{"compound": "glassy InGaZnO4", "system": "In atom (bonded to 5 O; 3.50 Å from the defect) at interstitial H (charge -1; as H on metal; nearest metals Ga at 1.5 Å, Zn at 2.3 Å, Ga at 2.5 Å, Ga at 2.9 Å and Zn at 3.0 Å)", "method": "HSE06 on r2SCAN geometries", "remark": "such values missed their lab check, which had only other elements; a learned potential made the glass; the structure isn't a minimum in HSE06; usually not the lowest form at this charge", "quadrupole coupling C_Q of ¹¹⁵In [MHz]": 217}
{"compound": "amorphous In-Ga-Zn oxide (In:Ga:Zn = 2:3:1)", "system": "In atom (bonded to 5 O; to 6 O without the defect; 2.60 Å from the defect) at an O vacancy holding one H (charge -1; as H on metal; the missing O was bonded to 2 In, 1 Ga and 1 Zn; nearest metals In at 1.5 Å, In at 1.8 Å, In at 2.6 Å, In at 2.8 Å and Ga at 3.4 Å)", "method": "HSE06 on r2SCAN geometries", "remark": "such values missed their lab check, which had only other elements; a learned potential made the glass; metals trap two of the electrons, and in HSE06 such forms are almost never as stable as charge +1", "quadrupole coupling C_Q of ¹¹⁵In [MHz]": 178}
{"compound": "amorphous In-Ga-Zn oxide (In:Ga:Zn = 2:1:1)", "system": "In atom (bonded to 5 O and 1 H; to 6 O without the defect; 1.83 Å from the defect) at interstitial H (charge -1; as H on metal; nearest metals Zn at 1.6 Å, In at 1.8 Å, In at 3.2 Å, In at 3.4 Å and Ga at 3.5 Å)", "method": "DFT (r2SCAN)", "remark": "such values missed their lab check, which had only other elements; a learned potential made the glass; usually not the lowest form at this charge; includes a lasting rearrangement of the glass", "quadrupole coupling C_Q of ¹¹⁵In [MHz]": -124, "field-gradient asymmetry η": 0.71}
{"compound": "amorphous In-Ga-Zn oxide (In:Ga:Zn = 3:1:2)", "system": "In atom (bonded to 5 O; 3.03 Å from the defect) at an O vacancy holding two H (charge +2; as one H on metal and a hydroxyl; the missing O was bonded to 1 In, 1 Ga and 2 Zn; nearest metals Zn at 1.7 Å, Ga at 2.0 Å, Zn at 2.1 Å, In at 3.0 Å and Ga at 3.4 Å)", "method": "DFT (r2SCAN)", "remark": "such values missed their lab check, which had only other elements; a learned potential made the glass; includes a lasting rearrangement of the glass", "quadrupole coupling C_Q of ¹¹⁵In [MHz]": 393, "field-gradient asymmetry η": 0.46}
{"compound": "amorphous indium gallium zinc oxide with an atomic ratio of In:Ga:Zn = 2:2:1", "system": "In atom (bonded to 5 O at 2.08 to 2.28 Å), quenched structure 2, no defects", "method": "LAK on r2SCAN geometries", "remark": "such values missed their lab check, which had only other elements; a learned potential made the glass", "quadrupole coupling C_Q of ¹¹⁵In [MHz]": -187}
{"compound": "amorphous indium gallium zinc oxide with an atomic ratio of In:Ga:Zn = 4:2:3", "system": "In atom (bonded to 6 O at 2.13 to 2.53 Å), quenched structure 3, no defects", "method": "LAK on r2SCAN geometries", "remark": "such values missed their lab check, which had only other elements; a learned potential made the glass", "quadrupole coupling C_Q of ¹¹⁵In [MHz]": -172}
{"compound": "amorphous In-Ga-O with In:Ga = 2:1", "system": "In atom (bonded to 6 O; 3.76 Å from the defect) at interstitial H (charge -1; as H on metal; nearest metals In at 1.8 Å, In at 2.2 Å, Ga at 2.3 Å, In at 2.6 Å and Ga at 3.5 Å)", "method": "LAK on r2SCAN geometries", "remark": "such values missed their lab check, which had only other elements; a learned potential made the glass; usually not the lowest form at this charge", "quadrupole coupling C_Q of ¹¹⁵In [MHz]": 278}
{"compound": "amorphous indium gallium zinc oxide with an atomic ratio of In:Ga:Zn = 4:1:1", "system": "In atom (bonded to 5 O at 2.09 to 2.22 Å), quenched structure 2, no defects", "method": "LAK on r2SCAN geometries", "remark": "such values missed their lab check, which had only other elements; a learned potential made the glass", "quadrupole coupling C_Q of ¹¹⁵In [MHz]": 280}
{"compound": "glassy In2O3", "system": "In atom (bonded to 5 O; 3.99 Å from the defect) at interstitial H (charge +1; as a hydroxyl; nearest metals In at 2.7 Å, In at 2.7 Å, In at 2.7 Å, In at 2.8 Å and In at 2.9 Å)", "method": "DFT (r2SCAN)", "remark": "such values missed their lab check, which had only other elements; a learned potential made the glass", "quadrupole coupling C_Q of ¹¹⁵In [MHz]": -74, "field-gradient asymmetry η": 0.89}
{"compound": "amorphous indium gallium zinc oxide with an atomic ratio of In:Ga:Zn = 10:1:1", "system": "In atom (neighbours O at 2.04, 2.13, 2.19 and 2.38 Å; H at 1.73 Å; nearest metal Zn at 3.15 Å; 1.73 Å from the defect) at interstitial H (charge -1; as H on metal; nearest metals In at 1.7 Å, In at 2.2 Å, Zn at 2.3 Å, Zn at 3.4 Å and In at 3.5 Å)", "method": "LAK on r2SCAN geometries", "remark": "such values missed their lab check, which had only other elements; a learned potential made the glass; usually not the lowest form at this charge; includes a lasting rearrangement of the glass", "quadrupole coupling C_Q of ¹¹⁵In [MHz]": -290, "field-gradient asymmetry η": 0.74}